Calculated properties

Compound & Case & Theory & Remark & −E$_{form}$ per atom of the adsorbed cluster, relative to isolated adatoms (positive = stable) [eV] & Energy cost of splitting off one atom as an isolated adatom [eV] & Energy per metal atom referenced to the bulk phase of the metal [eV] & Average energy per atom needed to remove all atoms of the cluster from the surface to vacuum as free atoms [eV] & Energy cost of dividing into two surface-bound clusters with 2 and 2 atoms [eV] \\
\hline
4-atom titanium cluster on the (110) surface of tungsten & lowest form found, unreacted with the surface & DFT-PBEsol & the same calculation in r2SCAN+rVV10 missed its lab check & 0.35 & 0.59 & -0.37 & 6.20 & 0.77 \\